Within DFT (PBEsol), Ca7La (P-6m2) is found to have a calculated electronic band gap of 0.00 eV.
Within RPBE, Sn2Pb3Ge5 (I-4m2) is found to have a calculated electronic band gap of 0.00 eV.
Within DFT (PBEsol), CsCaBr3 (P63/mmc) is found to have a calculated electronic band gap of 4.07 eV.
AgCrS2 (R3m) was studied in DFT (PBEsol), where its calculated electronic band gap equals 0.51 eV.
Within r2SCAN meta-GGA, AlHf2NbO8 (Cmm2) is found to have a calculated electronic band gap of 2.98 eV.
HfGeSi4N8 (R3m) was studied in HSE06@PBE, where its calculated electronic band gap equals 2.90 eV.
Within rSCAN, CdZn3S2Te2 (Cmm2) (biaxial ε_∥ = +2%, (010) plane) is found to have a calculated electronic band gap of 1.15 eV.
Within HSE03, InGaTe2 (P-6m2) is found to have a calculated electronic band gap of 0.56 eV.
Within HSE06 hybrid DFT, WRuS4 (P21/c) (at p = 5 GPa) is found to have a calculated electronic band gap of 0.00 eV.
Within PW91, HfZrO4 (Cmmm) is found to have a calculated electronic band gap of 3.61 eV.
Within rev-vdW-DF2, PbSi2C2Sn (P3m1) (-2.4% uniaxial strain along [0001]) is found to have a calculated electronic band gap of 0.00 eV.
WMoTe4 (P-3m1) (+1.5% biaxial strain in the (0001) plane) was studied in rev-vdW-DF2, where its calculated electronic band gap equals 0.66 eV.